Calculated properties

a-InGaZnO (In:Ga:Zn = 2:1:3) with one O atom replaced by F, O site, d(O–In) = 2.15, 2.18, 2.22, 2.28 Å in the pristine structure
functional: HISS
remark: a learned potential made the glass; not checked against measurements; one site in one model; includes a lasting rearrangement of the glass
transition level ε(+1/−1) measured down from the CBM: -1.01 eV

a Ge dangling bond (backed by two Ge and one Si) near the interface of SiO2 on relaxed Si0.25Ge0.75(001), 0.5 Å into the Si0.25Ge0.75 from interface 2, total charge 0, reaction: Ge-H → bare Ge + H in a nearby bond
functional: DFT-r2SCAN
remark: one path at one site in one model; the same calculation in HSE06 missed its lab check
ETS − EIS: 2.34 eV

wurtzite AlN doped with 8.33% B on the cation sites, (0001) epitaxial film, biaxial strain of +1%, alloy modelled by one Al44B4N48 SQS, spatially uniform P reversal passing through hexagonal BN-like layers
functional: DFT-r2SCAN
half the switched polarization along c: 134.1 μC cm⁻²

gas-phase dissociative ionization e⁻ + WCpH2 → WH2 + Cp⁺ + 2 e⁻
functional: PBE0-D3(BJ)//ωB97X-D3(BJ)
remark: not checked against measurements; a ground state's spin is unsure
thermodynamic threshold energy at 0 K: 12.41 eV

indium-doped zinc blende Al0.83Sc0.17N, 16.7 at.% on the cation sublattice, cell and ions relaxed to zero stress, single Al32Sc8In8N48 SQS cell
functional: DFT (LDA)
remark: not checked against measurements
lattice parameter a: 4.514 Å

gaseous Ag(NH3), name: amminesilver
functional: ωB97M-V without VV10//ωB97X-D3(BJ)
remark: not checked against measurements
mean static electronic polarizability volume α′: 13.8 Å3

the aqueous equilibrium [Au(H2O)4]³⁺ + C3H3N2⁻ ⇌ [Au(C3H4N2)(OH)(H2O)2]²⁺ + H2O, ligand, in any protonation state: pyrazole
functional: ωB97M-V/C-PCM//B3LYP-D4 with no outer waters
remark: the same calculation in ωB97M-V/SMD missed its lab check
log10 of the stability constant at 25 °C: 68.2

wurtzite Al0.67Sc0.33N(0001) sandwiched between short-circuited B-terminated ZrB2(0001) electrodes, thickness 8 cation layers, zigzag-chain ordering of the minority cation, ZrB2 in the AlB2 structure strained to the film's in-plane lattice, single domain, abrupt interfaces
functional: HSE06 band edges on the r2SCAN+rVV10 line-up
remark: this method missed its lab check
EC − EF at the interface that the polarisation points away from: 1.55 eV
n-type Schottky barrier with polarisation pointing towards the interface: 2.66 eV
Φp (P pointing away from the interface): 2.87 eV
Schottky barrier for holes ΦBp (P toward the contact): 1.77 eV

unsupported 6-cation-layer (011) slab cleaved from ferroelectric o-Hf0.5Zr0.5O2 (Pca21), P along c, Hf and Zr ordered on alternate planes, 1×2 in-plane supercell, transfer of 1 O²⁻ per 75 Å² from the negative side to the positive side
functional: HSE06 on r2SCAN+rVV10 geometries
remark: not checked against measurements; the k-mesh can miss a band edge
bulk-referenced electron affinity (positive polarization face): 1.40 eV
bulk-based EA of the negatively polarized surface: 1.08 eV

GaAs, Cl(As), charge +1, spin 1/2, about C3v symmetry, nucleus: As with 4 Ga at 2.45 Å, 6.16 Å from the atom with the most spin, mean of 3 alike
functional: PBEsol on HSE06 geometries
remark: this charge is never the stable one
arsenic-75 quadrupolar coupling constant CQ: 1.23 MHz
∫(ρ↑ − ρ↓) dV over the atom's Voronoi cell: 0.019 electrons

gaseous ZrF3, name: zirconium trifluoride
functional: binary-encounter-Bethe (BEB) theory on Hartree-Fock orbitals with an ωB97M-V threshold
remark: not checked against measurements; Hartree-Fock's electronic state may differ from DFT's
70 eV total electron ionisation (EI) cross-section: 6.13 Å²
100 eV total electron ionisation (EI) cross-section: 6.53 Å²
200 eV total electron ionisation (EI) cross-section: 5.95 Å²
500 eV total electron ionisation (EI) cross-section: 3.92 Å²
1000 eV total electron ionisation (EI) cross-section: 2.49 Å²

graphite (0001), one impact of a neutral 56 eV Ar atom, incident along the normal, aimed at a point 0.1 Å from the middle of the widest gap between the top atoms, on a line that passes 1.32 Å from C at the top and 1.36 Å from C at the top, slab at 0 K
functional: r2SCAN molecular dynamics
remark: not checked against measurements; a longer run might end differently; the whole top sheet rose, which only so small a cell allows; one trajectory, not a mean
number of slab bonds that remain broken: 0.00

gas-phase ion-pair formation e⁻ + MoO2Cl(NEt2) → MoOCl(NEt2)⁺ + O⁻ + e⁻
functional: r2SCAN-D4//ωB97X-D3(BJ)
remark: not checked against measurements
thermodynamic threshold energy at 0 K: 12.36 eV

amorphous Si3N4 with 4.3 NH2 and 4.3 NH per nm², C atom (bonded to 3 H and C) of intact adsorbed MeCHO, coverage 0.86 per nm²
functional: r2SCAN ΔSCF on r2SCAN+rVV10 geometries
remark: not checked against measurements; one small patch, and a learned potential made the glass; the surface is metastable, as it has a lower form; at best metastable, as a reacted form is lower
core-level C 1s binding-energy shift (relative to C bonded to 3 H and C in gaseous MeCHO): -2.26 eV
initial-state part of the C 1s shift (relative to C bonded to 3 H and C in gaseous MeCHO): -0.78 eV
final-state (screening) part of the C 1s shift (relative to C bonded to 3 H and C in gaseous MeCHO): -1.48 eV

low-density amorphous InGaZnO4 (5.53 g/cm³), O atom (bonded to 1 In, 1 Ga and 2 Zn at 1.84 to 2.16 Å), defect-free quenched configuration #6
functional: LAK on r2SCAN geometries
remark: such values missed their lab check; a learned potential made the glass
electric quadrupole coupling constant C_Q of the O-17 nucleus: -3.59 MHz

the gas-phase reaction SnMe3Cl → SnMe3 + Cl
functional: ωB97M(2)//PBE0-D3(BJ)
bond dissociation enthalpy at 298 K: 417.3 kJ/mol